First-principles data

Q: What does r2SCAN+U give for RhFeSr<sub>3</sub>O<sub>6</sub> (space group R-3c)?
A: The G is 68.0 GPa, the elastic modulus (E) is 173 GPa, the Poisson's ratio σ is 0.27, the density ρ is 5.88 g cm⁻³, the modulus of hydrostatic compression is 126 GPa and the elastic anisotropy (universal index) is 0.25.

Task: estimate the DFT (r2SCAN) result for NiCo (space group Pnma).
Answer: G 105 GPa, elastic modulus (E) 272 GPa, Poisson's ratio σ 0.30, density ρ 9.21 g cm⁻³, modulus of hydrostatic compression 224 GPa and elastic anisotropy (universal index) 0.45
As measured, NiCo (fcc, Fm-3m) has a shear modulus of 69.6 GPa and a Young's modulus of 183.4 GPa (tensile test).

Task: estimate the DFT (r2SCAN) result for V12MnSi3 (space group Pmmm).
Answer: G 99.7 GPa, elastic modulus (E) 253 GPa, Poisson's ratio σ 0.27, density ρ 6.10 g cm⁻³, modulus of hydrostatic compression 185 GPa and elastic anisotropy (universal index) 0.03

Task: estimate the DFT (r2SCAN) result for Cu2In3Ga (space group P-4m2).
Answer: G 32.6 GPa, elastic modulus (E) 85.1 GPa, Poisson's ratio σ 0.31, density ρ 7.63 g cm⁻³, modulus of hydrostatic compression 73.5 GPa and elastic anisotropy (universal index) 0.01

Q: What does r2SCAN+rVV10 give for SrCaRhGa (space group R3m)?
A: The G is 10.1 GPa, the elastic modulus (E) is 27.3 GPa, the Poisson's ratio σ is 0.36, the density ρ is 4.14 g cm⁻³, the modulus of hydrostatic compression is 27.0 GPa and the elastic anisotropy (universal index) is 1.8.

Task: estimate the DFT (r2SCAN) result for Sr2Ni3 (space group Cmce).
Answer: G 26.4 GPa, elastic modulus (E) 69.1 GPa, Poisson's ratio σ 0.31, density ρ 5.82 g cm⁻³, modulus of hydrostatic compression 59.5 GPa and elastic anisotropy (universal index) 0.33

Q: What does DFT (r2SCAN) give for AuNi<sub>4</sub>Y (space group F-43m)?
A: The G is 70.5 GPa, the elastic modulus (E) is 184 GPa, the Poisson's ratio σ is 0.31, the density ρ is 10.4 g cm⁻³, the modulus of hydrostatic compression is 160 GPa and the elastic anisotropy (universal index) is 0.05.

Task: estimate the DFT (r2SCAN) result for AuCoLa<sub>2</sub>N (space group P4/mmm).
Answer: G 42.1 GPa, elastic modulus (E) 111 GPa, Poisson's ratio σ 0.32, density ρ 8.88 g cm⁻³, modulus of hydrostatic compression 100 GPa and elastic anisotropy (universal index) 0.79

Q: What does DFT (r2SCAN) give for Cu<sub>4</sub>BaSbP<sub>2</sub> (space group P4/mmm)?
A: The G is 33.2 GPa, the elastic modulus (E) is 86.5 GPa, the Poisson's ratio σ is 0.30, the density ρ is 6.30 g cm⁻³, the modulus of hydrostatic compression is 73.7 GPa and the elastic anisotropy (universal index) is 0.81.

Q: What does DFT (r2SCAN) give for PtPdZr<sub>4</sub> (space group Cmmm)?
A: The G is 54.6 GPa, the elastic modulus (E) is 145 GPa, the Poisson's ratio σ is 0.33, the density ρ is 9.24 g cm⁻³, the modulus of hydrostatic compression is 137 GPa and the elastic anisotropy (universal index) is 0.42.

Task: estimate the DFT (r2SCAN) result for Ga<sub>5</sub>ZnTi<sub>4</sub> (space group P4/m).
Answer: G 78.9 GPa, elastic modulus (E) 194 GPa, Poisson's ratio σ 0.23, density ρ 6.51 g cm⁻³, modulus of hydrostatic compression 119 GPa and elastic anisotropy (universal index) 0.37

Q: What does DFT (r2SCAN) give for ordered Sr<sub>0.5</sub>Ca<sub>0.5</sub>Ni<sub>2</sub>Sn (space group P-6m2)?
A: The G is 32.5 GPa, the elastic modulus (E) is 84.2 GPa, the Poisson's ratio σ is 0.30, the density ρ is 6.03 g cm⁻³, the modulus of hydrostatic compression is 62.2 GPa and the elastic anisotropy (universal index) is 2.1.

Task: estimate the DFT (r2SCAN) result for SrNiZn2 (space group Cmcm).
Answer: G 24.7 GPa, elastic modulus (E) 63.9 GPa, Poisson's ratio σ 0.30, density ρ 5.75 g cm⁻³, modulus of hydrostatic compression 51.3 GPa and elastic anisotropy (universal index) 0.40

Q: What does r2SCAN+U give for Mn<sub>3</sub>TiP<sub>4</sub>O<sub>16</sub> (space group Pm)?
A: The G is 40.4 GPa, the elastic modulus (E) is 94.3 GPa, the Poisson's ratio σ is 0.17, the density ρ is 3.46 g cm⁻³, the modulus of hydrostatic compression is 46.6 GPa and the elastic anisotropy (universal index) is 1.1.

Task: estimate the r2SCAN+rVV10 result for LaO (lanthanum monoxide) (space group I-43m).
Answer: G 24.4 GPa, elastic modulus (E) 66.3 GPa, Poisson's ratio σ 0.36, density ρ 4.98 g cm⁻³, modulus of hydrostatic compression 77.5 GPa and elastic anisotropy (universal index) 1.3

Q: What does r2SCAN+U give for MnSeO4 (space group Pnma)?
A: The G is 30.8 GPa, the elastic modulus (E) is 79.3 GPa, the Poisson's ratio σ is 0.29, the density ρ is 4.04 g cm⁻³, the modulus of hydrostatic compression is 58.1 GPa and the elastic anisotropy (universal index) is 0.35.
When MnSeO4 (Pnma) is measured, the density is 4.077 g/cm³ (β, ZnSO4 type, X-ray density).

Task: estimate the DFT (r2SCAN) result for Rh<sub>3</sub>Cr (space group P6<sub>3</sub>/mmc).
Answer: G 111 GPa, elastic modulus (E) 287 GPa, Poisson's ratio σ 0.29, density ρ 11.1 g cm⁻³, modulus of hydrostatic compression 233 GPa and elastic anisotropy (universal index) 0.43

Task: estimate the DFT (r2SCAN) result for ZnIrRuHf (space group Pmmm).
Answer: G 78.7 GPa, elastic modulus (E) 210 GPa, Poisson's ratio σ 0.34, density ρ 14.7 g cm⁻³, modulus of hydrostatic compression 215 GPa and elastic anisotropy (universal index) 1.5

Task: estimate the r2SCAN+rVV10 result for PtBi2 (space group P31m).
Answer: G 21.5 GPa, elastic modulus (E) 57.0 GPa, Poisson's ratio σ 0.33, density ρ 13 g cm⁻³, modulus of hydrostatic compression 52.0 GPa and elastic anisotropy (universal index) 1.2
Experiment gives PtBi2 (pyrite, Pa-3) a density of 13.526 g/cm³ (298 K).

Task: estimate the DFT (r2SCAN) result for Pt<sub>2</sub>MnO<sub>6</sub> (space group P-31m).
Answer: G 119 GPa, elastic modulus (E) 304 GPa, Poisson's ratio σ 0.27, density ρ 9.90 g cm⁻³, modulus of hydrostatic compression 213 GPa and elastic anisotropy (universal index) 1.4

Q: What does DFT (r2SCAN) give for YScAu2Ga2 (space group P-3m1)?
A: The G is 56.8 GPa, the elastic modulus (E) is 144 GPa, the Poisson's ratio σ is 0.27, the density ρ is 9.45 g cm⁻³, the modulus of hydrostatic compression is 100 GPa and the elastic anisotropy (universal index) is 0.40.

Task: estimate the r2SCAN+rVV10 result for C<sub>24</sub>H<sub>28</sub>Nd<sub>2</sub>O<sub>26</sub> (space group P-1).
Answer: G 14.0 GPa, elastic modulus (E) 36.7 GPa, Poisson's ratio σ 0.31, density ρ 2.24 g cm⁻³, modulus of hydrostatic compression 23.2 GPa and elastic anisotropy (universal index) 5.8

Task: estimate the r2SCAN+rVV10 result for InSr<sub>3</sub>P (space group C2/m).
Answer: G 10.5 GPa, elastic modulus (E) 27.3 GPa, Poisson's ratio σ 0.30, density ρ 3.69 g cm⁻³, modulus of hydrostatic compression 17.6 GPa and elastic anisotropy (universal index) 5.4

Task: estimate the r2SCAN+U+rVV10 result for VF<sub>4</sub> (vanadium(IV) fluoride) (space group Cmmm).
Answer: G 14.7 GPa, elastic modulus (E) 37.6 GPa, Poisson's ratio σ 0.28, density ρ 3.43 g cm⁻³, modulus of hydrostatic compression 18.7 GPa and elastic anisotropy (universal index) 11
Measurements on VF4 (P21/m) find a density of 3.15 g/cm³.

Task: estimate the r2SCAN+rVV10 result for Al<sub>5</sub>AgTe<sub>8</sub> (space group C2).
Answer: G 19.3 GPa, elastic modulus (E) 49.0 GPa, Poisson's ratio σ 0.27, density ρ 4.82 g cm⁻³, modulus of hydrostatic compression 35.2 GPa and elastic anisotropy (universal index) 0.81

Q: What does r2SCAN+U give for MnFeP<sub>4</sub>O<sub>12</sub> (manganese iron cyclotetraphosphate) (space group C2/c)?
A: The G is 32.4 GPa, the elastic modulus (E) is 82.8 GPa, the Poisson's ratio σ is 0.28, the density ρ is 3.18 g cm⁻³, the modulus of hydrostatic compression is 60.0 GPa and the elastic anisotropy (universal index) is 1.1.

Q: What does r2SCAN+rVV10 give for ordered Cd<sub>0.5</sub>Zn<sub>0.5</sub>Te (space group R3m)?
A: The G is 17.9 GPa, the elastic modulus (E) is 47.5 GPa, the Poisson's ratio σ is 0.33, the density ρ is 5.74 g cm⁻³, the modulus of hydrostatic compression is 46.1 GPa and the elastic anisotropy (universal index) is 0.83.

Task: estimate the DFT (r2SCAN) result for K2H7P3O9 (space group P-1).
Answer: G 8.6 GPa, elastic modulus (E) 22.4 GPa, Poisson's ratio σ 0.30, density ρ 2.04 g cm⁻³, modulus of hydrostatic compression 17.1 GPa and elastic anisotropy (universal index) 1.5
When it is measured, the density is 2 g/cm³ (triclinic, single crystal).

Task: estimate the DFT (r2SCAN) result for Ti4GeC2Se (space group P-6m2).
Answer: G 119 GPa, elastic modulus (E) 289 GPa, Poisson's ratio σ 0.21, density ρ 5.69 g cm⁻³, modulus of hydrostatic compression 166 GPa and elastic anisotropy (universal index) 0.04

Q: What does DFT (r2SCAN) give for PdNi<sub>2</sub>Mg<sub>8</sub> (space group C2/m)?
A: The G is 16.5 GPa, the elastic modulus (E) is 44.9 GPa, the Poisson's ratio σ is 0.36, the density ρ is 3.61 g cm⁻³, the modulus of hydrostatic compression is 46.7 GPa and the elastic anisotropy (universal index) is 46.

Task: estimate the r2SCAN+rVV10 result for Ba<sub>6</sub>P<sub>3</sub>O (space group Cmc2<sub>1</sub>).
Answer: G 10.4 GPa, elastic modulus (E) 27.9 GPa, Poisson's ratio σ 0.34, density ρ 4.29 g cm⁻³, modulus of hydrostatic compression 29.6 GPa and elastic anisotropy (universal index) 1.3

Q: What does DFT (r2SCAN) give for In<sub>4</sub>Ti<sub>2</sub>Hf<sub>3</sub> (space group C2/m)?
A: The G is 45.0 GPa, the elastic modulus (E) is 118 GPa, the Poisson's ratio σ is 0.31, the density ρ is 9.74 g cm⁻³, the modulus of hydrostatic compression is 103 GPa and the elastic anisotropy (universal index) is 3.1.